PBEsol on HSE06 geometries predicts that the Ba_{Hf}–F_{i} pair in monoclinic hafnium oxide (space group P21/c) (charge 0, spin 1/2, about C1 symmetry, nucleus: Ba with 1 F at 2.40 Å and 7 O at 2.41 to 2.70 Å, part of the defect, 2.43 Å from the atom with the most spin) (remark: a lower, rearranged state exists) has a quadrupole coupling constant eQV_zz/h of ¹³⁷Ba of 78.9 MHz and an integrated spin magnetization in the atom's Voronoi volume of 0.041 electrons.